Formula; Symmetry; System; Method; Volume [Å³ per atom]
Al5As3Bi3In; P3m1; -; SOGGA11-X; 28.4
PbSnTe2; P4/mmm; -; revTPSS; 33.1
GaGeIn2Zn2; P-1; P-1-type order, 33% pairs of dissimilar atoms; PBEsol; 19.5
As2LaNi; P4/nmm; (001) in-plane biaxial strain of +1%; r²SCAN; 20.6